DFT results

When NS₂ in P4₂nm, no. 102 (under 8 GPa pressure) is calculated with r2SCAN+D3(BJ), the calculated smallest direct gap is 1.197 eV.

We ran r²SCAN on Rb₂CdZnF₆ in Fm3̄m, no. 225 and found that its calculated smallest direct gap is 4.084 eV.